First-principles data

At the GGA-PBEsol level, FeCo3Au3 (Cm) shows an average of the 12 shortest interatomic distances from the Au site of 2.742 Å. At the HSE06+BSE level, cubic perovskite cesium magnesium fluoride (relaxed from Pm-3m) shows a BSE refractive index at 589 nm of 1.633. At the r²SCAN level, MgCd7Te8 (I-42m) shows a lattice parameter along the a axis of 6.546 Å, a c-axis lattice parameter of 26.17 Å, a calculated density of 5.424 g cm⁻³ and a mean nearest-neighbor separation of 2.825 Å. According to DFT-LDA, InYAl2N4 (P3m1) has a volume of 13 Å³ per atom. At the mBEEF level, Hg4SrAs2 (R-3m) shows a volume of 25 Å³ per atom. According to r²SCAN, MnIr4CuGe2 (P4/mmm) (remark: not the ground state) has a heat of formation of -0.2 eV/atom. At the GAM level, PbSn4Se5 (C2/m) (biaxial ε_∥ = -1.2%, (001) plane) shows a volume of 30 Å³ per atom. According to r²SCAN, Ag2CuGeSe4 (I-4) has a N(E) within ~0.2 eV of E_F of 0.684 states/eV per atom. At the GGA-PBEsol level, C (carbon) (C2/m) (under uniaxial strain of +1% in the [100] direction) shows a calculated energy band gap of 3.6 eV. Experimentally, unstrained C (phase not stated) has a band gap of 5.47 eV (300 K). At the GGA-PBEsol level, Hf7Te (Fm-3m) shows a frequency of the lowest Γ-point optical mode (negative values denote imaginary frequencies) of 59.52 1/cm. At the HSE level, Nb4Co3Ni3Ti2 (Pm) shows a N(E) within ~0.4 eV of E_F of 0.790 states/eV per atom. According to r²SCAN, CsScCuF6 (P312) has a calculated density of 3.536 g cm⁻³, a mean nearest-neighbor separation of 2.138 Å, a lattice parameter along the a axis of 5.458 Å, a c-axis lattice parameter of 6.468 Å and an average of the 6 shortest interatomic distances from the Cu site of 2.032 Å.